DFT results

With GW (G0W0@PBE), we obtain for HfZrO4 (P-4m2, No. 115) (-1% axial strain in the [001] direction) a calculated smallest valence-to-conduction band gap at the same k-point of 5.859 eV.

With PBE+D3, we obtain for perovskite NaMgF3 (Pnma, No. 62) (+3% axial strain in the [100] direction) a strain energy of 3.607 meV per atom and a tension-positive uniaxial stress of 3.276 GPa.

Calculations on ZrNb2TiSi4 (Pmm2) with PET-OMat-S (machine-learned potential) yield a ΔH_f of -0.42 eV atom⁻¹.

Calculations on corundum-type Ti2O3 (R-3c, No. 167) (+1.5% axial strain in the [0001] direction) with DFT-PBEsol (remark: doubtful) yield a density of states N(E) averaged over approximately E_F ± 0.2 eV of 0.447 states/eV per atom.